First-principles data

According to r2SCAN+D3(BJ), C14H4S12 (P-1) (-1.2% biaxial strain in the (010) plane) has a total energy per atom referenced to zero strain of 0.652 meV atom⁻¹, an average in-plane stress (σ$_{xx}$ + σ$_{yy}$)/2 (tensile > 0) of -0.297 GPa and a m$_h$* (harmonic average over directions) of 1.597 mₑ.
At the DFT (PBEsol) level, InAl$_4$P$_4$N (Imm2) (remark: doubtful) shows a m$_h$* (harmonic average over directions) of 0.382 mₑ.